Simulation summary

Q: What does DFT-LDA give for trigonal NbSn$_2$S$_2$Se$_4$ (P3m1, No. 156) (biaxially strained by -2.4% in the (0001) plane)?
A: The average DOS within approximately ±0.2 eV of the Fermi level is 0.548 states/eV per atom.

Task: estimate the evGW@r2SCAN result for monoclinic PbTi$_4$O$_9$ (C2, No. 5) (in the PbGe$_4$O$_9$ lattice).
Answer: calculated energy band gap 5.77 eV

Task: estimate the BEEF-vdW result for tetragonal VMo$_8$ (I4/mmm, No. 139) (biaxially strained by +0.8% in the (001) plane).
Answer: average DOS within approximately ±0.2 eV of the Fermi level 0.584 states/eV per atom, E(ε) − E(0) 2.901 meV atom⁻¹ and average in-plane normal stress (+ tensile, − compressive) 3.755 GPa

Task: estimate the DFT (PBEsol) result for monoclinic MnNi$_{10}$ (C2/m, No. 12) (uniaxial [010] strain of +3.6%, laterally clamped).
Answer: calculated energy band gap 0.00 eV